Simulation summary

compound; system; method; remark; Sn 3d BE shift referenced to the tin-on-carbon defect with charge 0 [eV]
cubic diamond (C); Sn(C)–B(C) pair, charge +1, atom: Sn with 6 C at 1.90 to 2.48 Å and 1 B at 2.01 Å, part of the defect; HSE06 ΔSCF on r2SCAN geometries; "such values missed their lab check, which had only other elements; one k-point can split like atoms by about 0.3 eV"; 1.96